crystal; symmetry; system; method; remark; max. displacement of host atoms [Å]
MnPd7; No. 225; neutral hydrogen at an interstitial site (H_i), supercell of 32 atoms; GGA-PBEsol; not the ground state; 0.054